Simulation summary

PBEsol on HSE06 geometries gives an O vacancy (charge +2; 0.5 Å into the amorphous Al2O3 from the interface; nearest its centre are O at 1.5 Å, Hf at 2.0 Å and Al at 2.0 Å) in a stack of amorphous Al2O3 with an amorphous HfO2 overlayer (remark: atoms' shifts narrowly missed their lab check; one small model of the interface; includes a wider rearrangement of the stack) an initial-state O 1s binding-energy shift caused by the defect (mean over 2 atoms 3.5 Å from the defect's centre) of 0.34 eV, an initial-state Hf 4f binding-energy shift caused by the defect (one atom 3.5 Å from the defect's centre) of 0.40 eV, an initial-state O 1s binding-energy shift caused by the defect (one atom 3.6 Å from the defect's centre) of 0.23 eV and an initial-state O 1s binding-energy shift caused by the defect (one atom 3.7 Å from the defect's centre) of 0.26 eV.
PBEsol on r²SCAN geometries gives Al on N's site (2.3 Å into the amorphous HfO2 from the electrode's outer plane; nearest its centre are Al at 0.0 Å, O at 1.9 Å and O at 1.9 Å) in a stack of MIM capacitor with TiN(001) electrodes, amorphous HfO2 and amorphous SiO2 dielectrics and 1.7 added O per nm² (remark: atoms' shifts narrowly missed their lab check; one small model of the interface; includes a wider rearrangement of the stack; atoms move off their sites) an initial-state O 1s binding-energy shift caused by the defect (one atom 1.9 Å from the defect's centre, the 4th highest in value of 4 sorts there) of -0.02 eV, an initial-state O 1s binding-energy shift caused by the defect (mean over 2 atoms 1.9 Å from the defect's centre, the 3rd highest in value of 4 sorts there) of 0.80 eV, an initial-state O 1s binding-energy shift caused by the defect (one atom 1.9 Å from the defect's centre, the 2nd highest in value of 4 sorts there) of 0.94 eV, an initial-state O 1s binding-energy shift caused by the defect (one atom 1.9 Å from the defect's centre, the highest in value of 4 sorts there) of 1.11 eV, an initial-state Hf 4f binding-energy shift caused by the defect (one atom 3.0 Å from the defect's centre, the lower in value of 2 sorts there) of 0.21 eV and an initial-state Hf 4f binding-energy shift caused by the defect (one atom 3.0 Å from the defect's centre, the higher in value of 2 sorts there) of 0.38 eV.
PBEsol on HSE06 geometries gives a Si dangling bond (backed by three Si, a centre of the Pb family) (charge -1; 0.4 Å into the Si from the Si/SiO2 interface at the channel's upper face; nearest its centre are Si at 0.0 Å, Si at 2.3 Å and Si at 2.3 Å) in a stack of HfO2/SiO2 on Si(110) (remark: atoms' shifts narrowly missed their lab check; one small model of the interface) an initial-state O 1s binding-energy shift caused by the defect (one atom 3.6 Å from the defect's centre) of -0.27 eV, an initial-state Si 2p binding-energy shift caused by the defect (mean over 3 atoms 3.7 Å from the defect's centre) of -0.31 eV, an initial-state O 1s binding-energy shift caused by the defect (one atom 3.7 Å from the defect's centre) of -0.23 eV, an initial-state Si 2p binding-energy shift caused by the defect (one atom 3.9 Å from the defect's centre) of -0.19 eV, an initial-state Si 2p binding-energy shift caused by the defect (one atom 4.0 Å from the defect's centre) of -0.33 eV and an initial-state Si 2p binding-energy shift caused by the defect (one atom 4.1 Å from the defect's centre, the lower in value of 2 sorts there) of -0.30 eV.
PBEsol on HSE06 geometries predicts that an O vacancy (charge +2; 0.5 Å into the monoclinic HfO2 from the interface; nearest its centre are O at 2.1 Å, Hf at 2.3 Å and Hf at 2.5 Å) in a stack of m-HfO2(001) on a-SiO2 (remark: atoms' shifts narrowly missed their lab check; one small model of the interface; atoms move off their sites) has an initial-state O 1s binding-energy shift caused by the defect (one atom 3.2 Å from the defect's centre) of 1.02 eV, an initial-state Si 2p binding-energy shift caused by the defect (one atom 3.2 Å from the defect's centre) of 1.06 eV, an initial-state O 1s binding-energy shift caused by the defect (one atom 3.5 Å from the defect's centre) of 0.42 eV, an initial-state O 1s binding-energy shift caused by the defect (one atom 3.6 Å from the defect's centre) of 0.73 eV and an initial-state Hf 4f binding-energy shift caused by the defect (one atom 3.7 Å from the defect's centre) of 0.50 eV.
PBEsol on r²SCAN geometries gives interstitial N (2.1 Å into the monoclinic HfO2(010) from the electrode's outer plane; nearest its centre are N at 0.0 Å, Ti at 2.1 Å and Hf at 2.2 Å) in a stack of monoclinic HfO2(010) between TiN(001) electrodes (remark: atoms' shifts narrowly missed their lab check; one small model of the interface; the stack has a lower, rebuilt form; includes a wider rearrangement of the stack; atoms move off their sites) an initial-state O 1s binding-energy shift caused by the defect (one atom 3.1 Å from the defect's centre) of -0.55 eV and an initial-state O 1s binding-energy shift caused by the defect (one atom 3.2 Å from the defect's centre) of -0.19 eV.
PBEsol on HSE06 geometries gives an O vacancy (charge +2; 0.4 Å into the amorphous SiO2 from the interface; nearest its centre are Si at 2.1 Å, In at 2.4 Å and O at 2.4 Å) in a stack of amorphous SiO2 on an amorphous InGaZnO4 substrate (structural model 2) (remark: atoms' shifts narrowly missed their lab check; one small model of the interface; includes a wider rearrangement of the stack) an initial-state O 1s binding-energy shift caused by the defect (one atom 3.1 Å from the defect's centre) of -0.35 eV, an initial-state O 1s binding-energy shift caused by the defect (one atom 3.2 Å from the defect's centre, the 3rd highest in value of 3 sorts there) of 0.76 eV, an initial-state O 1s binding-energy shift caused by the defect (one atom 3.2 Å from the defect's centre, the 2nd highest in value of 3 sorts there) of 0.90 eV, an initial-state O 1s binding-energy shift caused by the defect (one atom 3.2 Å from the defect's centre, the highest in value of 3 sorts there) of 1.21 eV, an initial-state Si 2p binding-energy shift caused by the defect (one atom 3.4 Å from the defect's centre, the lower in value of 2 sorts there) of 0.72 eV and an initial-state Si 2p binding-energy shift caused by the defect (one atom 3.4 Å from the defect's centre, the higher in value of 2 sorts there) of 1.31 eV.
PBEsol on r²SCAN geometries predicts that interstitial H (2.5 Å into the amorphous Al2O3 from the electrode's outer plane; nearest its centre are H at 0.0 Å, O at 1.0 Å and O at 1.5 Å) in a stack of amorphous Al2O3 between TiN(001) electrodes with 5.2 more O per nm² (remark: atoms' shifts narrowly missed their lab check; one small model of the interface; the stack has a lower, rebuilt form) has an initial-state O 1s binding-energy shift caused by the defect (one atom 1.0 Å from the defect's centre) of 1.94 eV, an initial-state O 1s binding-energy shift caused by the defect (one atom 1.5 Å from the defect's centre) of 0.35 eV, an initial-state Al 2p binding-energy shift caused by the defect (one atom 2.1 Å from the defect's centre) of 0.76 eV, an initial-state Al 2p binding-energy shift caused by the defect (one atom 2.3 Å from the defect's centre) of 0.48 eV, an initial-state O 1s binding-energy shift caused by the defect (one atom 2.4 Å from the defect's centre) of 0.03 eV and an initial-state Al 2p binding-energy shift caused by the defect (one atom 2.4 Å from the defect's centre) of 0.43 eV.
PBEsol on HSE06 geometries gives a regular Si-Si bond with added 2 H (charge 0; 1.3 Å into the Si from the interface; nearest its centre are Si at 0.7 Å, Si at 1.7 Å and O at 1.9 Å) in a stack of SiO2 on Si(001) (model 2) (remark: atoms' shifts narrowly missed their lab check; one small model of the interface; atoms move off their sites; the named bond stays whole, and another breaks) an initial-state O 1s binding-energy shift caused by the defect (one atom 4.2 Å from the defect's centre) of 0.01 eV, an initial-state Si 2p binding-energy shift caused by the defect (mean over 2 atoms 4.4 Å from the defect's centre) of 0.01 eV, an initial-state Si 2p binding-energy shift caused by the defect (one atom 4.5 Å from the defect's centre) of -0.16 eV, an initial-state O 1s binding-energy shift caused by the defect (one atom 5.0 Å from the defect's centre) of 0.03 eV, an initial-state Si 2p binding-energy shift caused by the defect (one atom 5.0 Å from the defect's centre) of -0.14 eV and an initial-state Si 2p binding-energy shift caused by the defect (one atom 5.1 Å from the defect's centre) of 0.03 eV.